Computed values

| formula | symmetry | case | theory | remark | result |
|---|---|---|---|---|---|
| dissociative electron ionisation of an isolated SrCl2 molecule into SrCl⁺, atomic chlorine and 2 outgoing electrons | - | - | B2GP-PLYP-D3(BJ)//ωB97X-D3(BJ) | not checked against measurements | 0 K thermochemical threshold energy 10.38 eV |
| adlayer of CH3O on the Al-terminated (100) surface of RuAl | - | 1.07 nm² surface supercell | r²SCAN+rVV10//rev-vdW-DF2 | not checked against measurements; the surface itself rearranges; at best metastable in rev-vdW-DF2; a forced packing, past saturation; may be far too high, as forms that rebuild the surface were set aside | mean energy of formation per adspecies at a surface density of 14.0 nm⁻², relative to CH4(g), H2O(g) and H2(g) 0.94 eV; mean energy of formation per adspecies at a surface density of 14.9 nm⁻², relative to CH4(g), H2O(g) and H2(g) 1.17 eV |
| water-induced Ti–O bond scission in aqueous Ti(OH)3-OTi(OH)3 (a molecular model of TiO2) | - | hydrolysis in pure water, 3 additional explicit water molecules | LC-ωPBE-D3(BJ)/SMD//B3LYP-D4 | this method missed its lab check; the change with temperature is unreliable; the metal has fewer neighbors than in many solids, so may react far more easily than its film; the metal may hold too few waters; ωB97M-V's barriers on metals are below measured ones; forms with a further bridge, which can be much lower, were left out | log10 of the pseudo-first-order Eyring rate constant per bond in s⁻¹ at 80 °C in pure water 4.4; log10 of the pseudo-first-order Eyring rate constant per bond in s⁻¹ at 160 °C in pure water 4.2 |
| Si2N2O | Cmc21 | vacancy of N, charge 0, spin 1/2, about C1 symmetry, nucleus: Si with 1 O at 1.62 Å and 2 N at 1.72 to 1.74 Å, with the most spin | DD-PBE0 on HSE06 geometries | a lower, rearranged state exists; the state is in doubt; the isotropic part lacks core polarization | A_iso(²⁹Si) -682 MHz; ²⁹Si dipolar hyperfine coupling T (A∥ = a_iso + 2T) -45.4 MHz |
| In-Zn-O in the amorphous phase (In:Zn at. ratio 1:3) | - | O atom (bonded to 1 In and 3 Zn; 3.89 Å from the defect) at interstitial H (charge -1; as a hydroxyl; nearest metals Zn at 2.2 Å, Zn at 2.4 Å, Zn at 2.4 Å, In at 2.6 Å and Zn at 2.7 Å) | r2SCAN meta-GGA | not checked against measurements; a learned potential made the glass; it may ionize in a larger cell; metals trap two of the electrons, and in HSE06 such forms are almost never as stable as charge +1; includes a lasting rearrangement of the glass; without the cell's charged background, about 0.2 eV higher per unit of positive charge; with the core hole its sign may differ | initial-state contribution to the O 1s binding energy shift from the average over O atoms in the defect-free film -0.30 eV; initial-state O 1s core-level binding energy shift relative to the same atom in the defect-free structure 0.05 eV |
| a-Al2O3 with an OH site density of 7.2 sites/nm² | - | butanoic acid adsorbed, 1.11 nm² surface unit cell | ωB97M-V//r²SCAN+rVV10 | not checked against measurements; one patch of a glass that a learned potential made; the slab has a lower form | molecular adsorption energy (negative if bound) -1.49 eV |
| amorphous InGaZnO4 of low density (5.53 g/cm³) | - | Zn atom (bonded to 4 O; to 5 O without the defect; 3.61 Å from the defect) at interstitial H (charge -1; as a hydroxyl; nearest metals Ga at 2.4 Å, In at 2.6 Å, In at 2.8 Å, Ga at 2.8 Å and In at 2.8 Å) | HSE06 on r²SCAN geometries | such values missed their lab check; a learned potential made the glass; the structure isn't a minimum in HSE06; metals trap two of the electrons, and in HSE06 such forms are almost never as stable as charge +1; includes a lasting rearrangement of the glass | nuclear quadrupole coupling constant C_Q of ⁶⁷Zn 13.1 MHz |
| an O vacancy holding one H in amorphous In-Ga-Zn oxide (In:Ga:Zn = 3:1:1) | - | charge +1, with H bonded to In at 1.83 Å, In at 2.09 Å, and 2.42 Å from the nearest O | r2SCAN meta-GGA | a learned potential made the glass; this method's wavenumbers just missed their lab check | highest-frequency H vibrational mode (harmonic) 1427 cm^-1; Bader charge on H -0.41 e |
| gas-phase ion-pair formation e⁻ + ZnCpMe → ZnCp⁺ + CH3⁻ + e⁻ | - | - | PBE0-D3(BJ)//ωB97X-D3(BJ) | not checked against measurements | 0 K thermochemical threshold energy 10.59 eV |
| OH/H-terminated Si(100)-(2×1) (one of each per dimer, all OH on the same side of the dimer row) | - | cell's unreacted O-H bonds (2, held in place) around the step O-H* + MoO2Cl2 → O-MoO2Cl* + HCl, 1.2 nm² supercell | PBEsol Born charges | not checked against measurements; the product may have lower forms; rough, from few k-points | summed IR stretch intensity (after the step, E ⊥ surface) 26 km/mol |
| clean Rh(111) surface | - | reacted AlMe2(OiPr) (split into C4H10AlO (on Rh) and CH3 (on Rh)), adsorption density 1.01 nm⁻² | r²SCAN on r²SCAN+rVV10 geometries | other products may be lower | work function with the adsorbate present 4.17 eV |
| CCHCHCHCCHO* + O* → CCCHCHCCHO* + OH* on Mo(111) | - | - | optB88-vdW//rev-vdW-DF2 | the same calculation in rev-vdW-DF2 missed its lab check | activation energy relative to the separately adsorbed reactants 1.15 eV |
| Ru(acac) adsorbed on Ru(10-11) | - | acac: acetylacetonate | rev-vdW-DF2 | close to its periodic image, so may depend on the cell's size | net QTAIM charge on the adsorbate -0.69 e; work-function difference between the surface with and without the adsorbate, one adsorbate per 0.93 nm² -0.80 eV; highest harmonic vibrational frequency of the adsorbate 3060 cm^-1 |
| Ge–Ge bond oxidation in Ge(GeH3)F2-GeH3 (a germanium cluster model) by H2O2 in aqueous solution | - | stepwise oxidation mechanism, 3 additional explicit waters, etchant concentration 1 mol/L | PBE0-D3(BJ)/SMD//B3LYP-D4 | this method missed its lab check; ωB97M-V's barriers for Ge and SiGe are far above those from measured etch rates | Δ‡G at 25 °C (greatest increase from the reactants or any preceding local minimum) 106.3 kJ/mol; log10 of the per-bond transition state theory rate in s⁻¹ at 25 °C in 1 M etchant -5.8 |
| gas-phase ion-pair formation e⁻ + Mo(MeCp)(CO)(NO) → Mo(CO)(NO)⁺ + MeCp⁻ + e⁻ | - | - | B2GP-PLYP-D3(BJ)//ωB97X-D3(BJ) | not checked against measurements; the double hybrid and the other functionals disagree | 0 K thermochemical threshold energy 11.18 eV |
| β-Si3N4(0001) with 6.0 NH2 and 6.0 NH per nm² | - | etch step (*N)2(*NH)SiH + H2O(g) → (*N)2(*NH)Si(OH) + H2(g) (H2O replacing H), 1.50 nm² cell | r²SCAN+rVV10 | - | pre-reaction highest occupied energy level of the slab with respect to vacuum -4.33 eV; slab LUMO energy vs. vacuum before the reaction step -0.53 eV; μ_⊥(TS) − μ_⊥(initial surface) per cell, positive toward the vacuum -0.03 e Å |
| a-HfO2 with an OH site density of 6.7 sites/nm² | - | reaction O-H* + SiMe(NMe2)3 → O-SiMe(NMe2)2* + HNMe2 (SiMe(NMe2)3 = tris(dimethylamino)(methyl)silane), 1.19 nm² slab cell, gas phase at 10 Pa | transition-state theory on HSE06-D3(BJ)//r²SCAN+rVV10 | not checked against measurements; one patch of a glass that a learned potential made | Arrhenius activation energy of the gaseous product's desorption step, 250 °C 0.50 eV; log10 of the first-order rate constant for desorption of the gaseous product in s⁻¹ at 250 °C 11.1 |
| cubic AlP | F-43m | full screw dislocation, Burgers vector 1/2⟨110⟩, line along ⟨110⟩, core structure: shuffle set, in the middle of a six-membered ring, dipole array with cores 19 Å apart | HSE06 on r²SCAN geometries | this method missed its lab check | highest occupied electronic state referenced to the bulk valence band edge (bulk E_g = 2.28 eV) 0.26 eV; lowest unoccupied state above the bulk valence band maximum, for a bulk band gap of 2.28 eV 2.18 eV |
| amorphous In-Zn oxide (In:Zn = 1:1) | - | In atom (bonded to 6 O; 2.69 Å from the defect) at interstitial H (charge -1; as a hydroxyl; nearest metals Zn at 2.0 Å, In at 2.4 Å, In at 2.7 Å, In at 2.7 Å and In at 3.0 Å) | r2SCAN meta-GGA | such values missed their lab check, which had only other elements; a learned potential made the glass; metals trap two of the electrons, and in HSE06 such forms are almost never as stable as charge +1 | C_Q (e²qQ/h) of ¹¹⁵In -188 MHz; quadrupolar asymmetry parameter η_Q 0.86 |
| bare germanium (001) wafer surface, 2×1 reconstructed | - | reaction Al (adatom) + Ge (top layer) → Al (top layer) + Ge (adatom) (incorporation of an adatom), surface cell area 2.56 nm² | r²SCAN+rVV10 | - | average bond length between the Al adatom and the host atoms 2.62 Å; average bond length between Al in the topmost layer and the host atoms 2.46 Å |
| the aqueous reaction H2O2 + SiH(SiH3)(OSiH3)2 → H2O + Si(OH)(SiH3)(OSiH3)2 | - | undissociated molecules at 1 mol/L in pure water, no explicit solvent | ωB97M-V/C-PCM//B3LYP-D4 | checked against only a few measurements | reaction free energy at 25 °C -446.5 kJ/mol |
| gaseous SiS2 | - | name: silicon disulfide | ωB97M-V//ωB97X-D3(BJ) | - | S(3p) character of the hole left by vertical ionisation 97 %; rms radius of the hole orbital for vertical ionization 2.1 Å |
| amorphous indium gallium zinc oxide with an atomic ratio of In:Ga:Zn = 1:1:2 | - | O atom (bonded to 1 In, 1 Ga and 3 Zn; to 1 In, 1 Ga and 2 Zn without the defect; 2.91 Å from the defect) at an O vacancy (charge 0; the missing O was bonded to 1 In, 1 Ga and 2 Zn; nearest metals Ga at 1.7 Å, Zn at 1.7 Å, In at 1.8 Å, Zn at 2.3 Å and In at 3.4 Å) | r2SCAN meta-GGA | such values missed their lab check; a learned potential made the glass | ¹⁷O quadrupolar coupling constant C_Q -1.16 MHz; quadrupolar asymmetry parameter η_Q 0.62 |
| amorphous Ga2O3 | - | Ga atom (bonded to 4 O; 3.77 Å from the defect) at an O vacancy holding one H (charge -1; as H on metal; the missing O was bonded to 3 Ga; nearest metals Ga at 1.3 Å, Ga at 1.8 Å, Ga at 2.5 Å, Ga at 3.0 Å and Ga at 3.1 Å) | HSE06 on r²SCAN geometries | such values missed their lab check; a learned potential made the glass; metals trap two of the electrons, and in HSE06 such forms are almost never as stable as charge +1 | NQCC C_Q for Ga-71 12.5 MHz |